rVV10 gives tetragonal CaB2Se4 in I4/m (on the lattice of CaB2S4) a m_e* of 0.81 mₑ.

PET-OMat-S (machine-learned potential) predicts that cubic Sn3NbN in Pm-3m has an elastic constant C11 of 83.83 GPa, an elastic constant C12 of 84.16 GPa and an elastic constant C44 of 11.04 GPa.

PBEsol+DMFT predicts that rutile VO2 has a maximum PM-phase persistent d-shell moment of 0.651 μ_B, a maximum short-time (τ = 0) d-shell moment of 1.573 μ_B and a quasi-particle mass in units of the bare band mass of 2.026.

HSE06 hybrid DFT predicts that rhombohedral Au3InSn3 in R-3 has a density of states N(E) averaged over approximately E_F ± 0.4 eV of 0.364 states/eV per atom.

r2SCAN meta-GGA predicts that hexagonal LaTiZr6 in P-6m2 has an enthalpy of formation of 0.15 eV per atom.

DFT (PBEsol) gives cubic Ba2IrZnO6 in Fm-3m a magnetic moment per atom of 0.27 Bohr magnetons per atom.

HSE06 hybrid DFT gives orthorhombic Rb2PbTe2 in Ibam (+1.5% biaxial strain in the (001) plane, other dimensions held) (remark: doubtful) a m_e* of 0.94 mₑ.

rev-vdW-DF2 gives trigonal VPt2S2Se4 in P-3m1 (spins ferromagnetic) a magnetic moment per atom of 0.15 Bohr magnetons per atom.

r2SCAN meta-GGA gives Zn7HgSe7Te in P3m1 (-2% uniaxial strain along [0001]) a V/N of 24.0 Å³ per atom.

r2SCAN+SOC predicts that Cr3Si-type Nb3Al (-0.5% uniaxial strain along [001]) has a V/N of 17.4 Å³ per atom.

DFT (PBEsol) predicts that trigonal Ca2OF2 in P-3m1 has an elastic constant C33 of 109.6 GPa, an elastic constant C44 of 60.52 GPa, a Poisson's ratio (Voigt–Reuss–Hill average) of 0.299, a longitudinal sound velocity v_l (polycrystalline) of 6.694 km s⁻¹, a v_t (polycrystal) of 3.587 km s⁻¹ and a Θ_D (elastic) of 501.0 K.

Measurements on unstrained ZnS (8H, P63mc) find a = 3.82, c = 24.96 Å. Measurements on unstrained ZnS (phase not stated) find a density of 4.06 g/cm³ (298 K). HSE06 hybrid DFT gives 8H-ZnS (-1.2% biaxial strain in the (11-20) plane) a unit-cell edge length a of 3.809 angstrom, a cell parameter along the c axis of 24.76 angstrom, a ρ_calc of 4.116 g/cc, a mean nearest-neighbor separation of 2.333 angstrom, a d_min(Zn–first shell) of 2.333 angstrom and a largest Zn–ligand distance in the first coordination shell of 2.342 angstrom.

DFT (PBEsol) gives trigonal Nb2TiWC4 in P3m1 a min. optical phonon freq. at Γ (imag. as negative) of 95.90 cm⁻¹.

PET-OMat-S (machine-learned potential) gives monoclinic Mg5MnS6 in C2/m a V/N of 17.8 Å³ per atom.

HSE06+D3 gives triclinic Sn2S3Se in P1 a ρ_calc of 4.650 g/cc and a mean nearest-neighbor separation of 2.579 angstrom.

DFT (PBEsol) predicts that cubic FeCo3 in Pm-3m (on the lattice of TiCo3) (remark: doubtful) has a mean nearest-neighbor separation of 2.513 angstrom and a mean Fe-site bond distance (CN = 12) of 2.513 angstrom.

r2SCAN meta-GGA predicts that orthorhombic ScHfPd4Si2 in Amm2 has a bulk modulus B_0 of 169 GPa.

r2SCAN+rVV10 predicts that orthorhombic V2SSe3 in Pmm2 has an enthalpy of formation of -0.91 eV per atom.

rev-vdW-DF2 predicts that monoclinic HfTiVSe6 in Cm has a magnetic moment per atom of 0.13 Bohr magnetons per atom.

HSE06 hybrid DFT gives rhombohedral CsIF6 in R-3m a calculated band-gap energy of 5.20 eV.

HSE06 hybrid DFT predicts that Ti2Nb2C3 in R-3m has a density of states N(E) averaged over approximately E_F ± 0.2 eV of 0.323 states/eV per atom.

r2SCAN meta-GGA predicts that orthorhombic Ta2WCo5Ni4 in Pmm2 has a density of states N(E) averaged over approximately E_F ± 0.4 eV of 0.570 states/eV per atom.

MACE-MPA-0 (machine-learned potential) gives Co2Cu in P2/m a V/N of 11.3 Å³ per atom.

MS0 predicts that orthorhombic Ga4AlP3As2 in Imm2 has a V/N of 21.4 Å³ per atom.